We ran DFT-PBEsol on KB3S5 (space group P1) (remark: doubtful) and found that its hole mass (harmonic mean over directions) is 4.326 m_e.
We ran DFT-PBEsol on Mg$_2$AsN$_3$ (space group Cmc2$_1$, orthorhombic) and found that its hole mass (harmonic mean over directions) is 1.287 m_e, its shear modulus (Hill average) is 70.12 GPa, its Young's modulus (Hill average) is 179.7 GPa, its highest zone-centre vibration of the computed cell is 823.0 cm⁻¹, its Poisson's ratio (Hill average) is 0.281 and its longitudinal speed of sound in a polycrystal is 7.789 km/s.
We ran DFT (r2SCAN) on SrMgTi$_2$SnO$_8$ (space group Cm, monoclinic) and found that its hole mass (harmonic mean over directions) is 2.300 m_e.
We ran TASK on Ba3BN3 (space group P4/mmm) (remark: doubtful) and found that its hole mass (harmonic mean over directions) is 0.647 m_e.
When sodium indate (NaInO$_2$) (space group R$\bar{3}$m, rhombohedral) is calculated with mBJ (remark: doubtful), the hole mass (harmonic mean over directions) is 1.835 m_e.
When the indium aluminum gallium antimonide In$_3$AlGa$_2$Sb$_6$ (space group P31m, trigonal) is calculated with mBJ, the hole mass (harmonic mean over directions) is 0.110 m_e.
We ran DFT (r2SCAN) on ordered Rb$_{0.5}$K$_{0.5}$O (space group C2/c, monoclinic) (remark: doubtful) and found that its hole mass (harmonic mean over directions) is 8.309 m_e.
When calcite-type magnesium carbonate (ε$_{biax}$ = -1.5% in the (0001) plane) is calculated with WC, the hole mass (harmonic mean over directions) is 2.815 m_e, the energy relative to the unstrained cell is 3.781 meV/atom and the mean in-plane stress, positive in tension is -4.389 GPa.
When the titanium tin sulfide TiSn$_2$S$_6$ (space group C2/m, monoclinic) is calculated with HSE06+D3(BJ), the hole mass (harmonic mean over directions) is 0.522 m_e, the shear modulus (Hill average) is 28.10 GPa, the Young's modulus (Hill average) is 69.51 GPa and the Poisson's ratio (Hill average) is 0.237.
When Cd4PbS3Te2 (space group R3m) is calculated with TASK, the hole mass (harmonic mean over directions) is 0.401 m_e.
When Sr$_2$Au$_2$AsPO$_8$ (space group Amm2, orthorhombic) is calculated with DFT-PBEsol, the hole mass (harmonic mean over directions) is 1.133 m_e.
When MgIn$_2$SeS$_2$Te (space group P1, triclinic) is calculated with TASK (remark: doubtful), the hole mass (harmonic mean over directions) is 0.517 m_e.
When Sb$_2$S$_2$Te (space group R$\bar{3}$m, rhombohedral) is calculated with TASK, the hole mass (harmonic mean over directions) is 0.440 m_e.
We ran DFT (LDA) on AsSCl (space group P3m1, trigonal) and found that its hole mass (harmonic mean over directions) is 0.904 m_e.
We ran SCAN+rVV10 on Sn2TiSiO6 (space group R3) and found that its hole mass (harmonic mean over directions) is 0.434 m_e.
When Au2InScSe3S (space group P1) is calculated with r2SCAN+SOC (remark: doubtful), the hole mass (harmonic mean over directions) is 0.879 m_e.
When monoclinic Mg3PbSSe2Te (space group Cm) is calculated with MS2 (remark: doubtful), the hole mass (harmonic mean over directions) is 0.914 m_e.
When BaSrCd2O2S2 (space group P3m1) is calculated with DFT (r2SCAN), the hole mass (harmonic mean over directions) is 0.687 m_e.
We ran DFT (r2SCAN) on BaSiSe$_3$ (space group C2/m, monoclinic) (remark: doubtful) and found that its hole mass (harmonic mean over directions) is 1.117 m_e.
We ran r2SCAN+rVV10 on CaSiGeO$_5$ (space group C2/c, monoclinic) (remark: doubtful) and found that its hole mass (harmonic mean over directions) is 2.826 m_e.
When ordered Ba$_{0.25}$Ca$_{0.75}$Se (space group P4/mmm, tetragonal) is calculated with SG4, the hole mass (harmonic mean over directions) is 0.388 m_e, the shear modulus (Hill average) is 28.73 GPa, the Young's modulus (Hill average) is 71.62 GPa, the elastic constant C11 is 82.30 GPa and the elastic constant C12 is 42.07 GPa.
When the potassium yttrium bismuth telluride K$_2$YBiTe$_4$ (space group P2/m, monoclinic) is calculated with DFT-PBEsol, the hole mass (harmonic mean over directions) is 0.508 m_e, the shear modulus (Hill average) is 16.75 GPa, the Young's modulus (Hill average) is 42.08 GPa, the Poisson's ratio (Hill average) is 0.256 and the longitudinal speed of sound in a polycrystal is 3.127 km/s.
When MgGeSe$_2$ (space group P6$_3$mc, hexagonal) is calculated with DFT (LDA), the hole mass (harmonic mean over directions) is 0.715 m_e.
When the gallium aluminum arsenide Ga$_2$AlAs$_3$ (space group Cmc2$_1$, orthorhombic) is calculated with DFT (r2SCAN), the hole mass (harmonic mean over directions) is 0.207 m_e and the highest zone-centre vibration of the computed cell is 371.6 cm⁻¹.